First-principles data

We ran transition-state theory on r2SCAN-D4//PBE0-D3(BJ) on the gas-phase reaction SiF4 + H2O → SiF3(OH) + HF (remark: not checked against measurements; the barrier from the reactants' complex may be much higher) and found that its common logarithm of the pseudo-unimolecular rate constant in s⁻¹ at 200 °C with the co-reactant at 100 Pa is -6.3, its common logarithm of the pseudo-unimolecular rate constant in s⁻¹ at 300 °C with the co-reactant at 100 Pa is -4.6 and its common logarithm of the pseudo-unimolecular rate constant in s⁻¹ at 400 °C with the co-reactant at 100 Pa is -3.4.

We ran r2SCAN on r2SCAN+rVV10 geometries on reacted CF2 (turned into CHF2O (with OH from the slab, on Si)) on (0001) surface of α-quartz (SiO2) with 9.7 geminal silanol groups per nm² (coverage = 0.70/nm2) (remark: other products may be lower) and found that its ΔE_vac (adsorbate-covered minus adsorbate-free surface) is 0.25 eV.